Computed values

At the rev-vdW-DF2 level, SiH2I2 adsorbed on Si-terminated TaSi2(10-12) precovered with 11.8 Si per nm² (1.53 nm² cell) (remark: this method missed its lab check on clean surfaces) shows a binding energy to the surface (negative if bound) of -0.70 eV.
At the harmonic transition-state theory on r2SCAN+rVV10//rev-vdW-DF2 level, *Al(CH$_{3}$)Cl → *Al(CH$_{3}$) + *Cl on the Al/Ru-terminated RuAl(110) facet (remark: the same calculation in rev-vdW-DF2 missed its lab check on barriers; the slab's lower magnetic state isn't used) shows a log10 of the forward rate constant in s⁻¹ at 200 °C of 11.3, a log10 of the forward rate constant in s⁻¹ at 300 °C of 11.5, a log10 of the forward rate constant in s⁻¹ at 400 °C of 11.6 and a log10 of the reverse rate constant in s⁻¹ at 300 °C, per site at unit coverages of 10.6.
At the PBE0-D3(BJ)//ωB97X-D3(BJ) level, the gas-phase oxidative addition Ru(tmm)(CO)2 + SiHCl3 → RuH(SiCl3)(tmm)(CO)2 (tmm: trimethylenemethane) (remark: the same calculation in ωB97M-V missed its lab check on transition metals' reaction enthalpies; a species has a lower, rearranged form; the bond is only partly broken in the product) shows a H(products) − H(reactants) at 298 K of -132.6 kJ/mol.
According to HSE, the Hf–Si complex (Hf$_{\mathrm{Al}}$–Si$_{\mathrm{Al}}$) in w-AlN (charge -1, spin 1/2, about Cs symmetry, nucleus: Al with 4 N at 1.88 to 1.90 Å, 5.29 Å from the atom with the most spin, mean of 2 alike) (remark: the isotropic part lacks core polarization) has a principal ²⁷Al hyperfine coupling of smallest magnitude of 11.0 MHz, a principal ²⁷Al hyperfine coupling of second-largest magnitude of 11.0 MHz and an aluminum-27 A-tensor principal value with the largest magnitude of 13.1 MHz.
According to PBEsol on HSE06 geometries, S on P's site next to a vacancy of P in zinc-blende InP [F-43m] (charge +1, spin 1/2, about C1 symmetry, nucleus: In with 4 P at 2.55 to 2.56 Å, 4.23 Å from the atom with the most spin) (remark: this charge is never the stable one) has a Voronoi spin population of the atom of 0.018 electrons.
According to LDA on r2SCAN+rVV10 geometries, a wurtzite Al$_{0.67}$Sc$_{0.33}$N(0001) capacitor with short-circuited Mo(110) electrodes (8 cation planes thick, ordered alloy with zigzag chains of the rarer cation, bcc Mo strained to fit the film, single domain, with Ga in place of all the outermost cations at its top interface, polarized toward the top interface) (remark: the same calculation in HSE06 missed its lab check) has an electron barrier height for polarization directed away from the interface of 0.68 eV, an electron barrier Φ$_{e}$ at the interface with positive bound polarization charge of 1.66 eV, a hole barrier height for polarization directed away from the interface of 2.12 eV and a Φ$_{p}$ (P pointing toward the interface) of 1.14 eV.
At the HSE06 on r2SCAN geometries level, an O atom (bonded to 3 In; 3.13 Å from the defect) at interstitial H (charge -1; as H on metal; nearest metals Ga at 1.6 Å, In at 2.8 Å, In at 3.1 Å, In at 3.3 Å and Ga at 3.3 Å) in a-InGaZnO (In:Ga:Zn = 4:1:1) (remark: such values missed their lab check; a learned potential made the glass; usually not the lowest form at this charge; the sign means little, as η is near 1) shows a ¹⁷O QCC (C_Q) of 5.52 MHz.
According to r²SCAN, the C-P pair (interstitial C and P on Mo's site) in Mo [Im-3m] (108-site supercell) has a C–P distance in the lowest-energy configuration found of 1.76 angstrom.